We ran HISS on an O vacancy near the interface of HfO2/SiO2 on Si(001) (model 2) (3.1 Å into the amorphous HfO2 from interface 3, the second interface of SiO2 with HfO2, at a site bonded to 3 Hf, Fermi level at the VBM of Si, against O2 molecules) (remark: one site in one model; not checked against measurements) and found that its E_f (q = 0) is 6.28 eV.